Simulation summary

When hcp Ru (11-24)[1-100] symmetric tilt grain boundary containing Sn (substitutional at the most compressed Ru site, one solute per 0.65 nm²) is calculated with DFT (r2SCAN) (remark: this method missed its lab check), the energy change on moving the solute from a substitutional site in bulk Ru to the segregation site is -0.03 eV.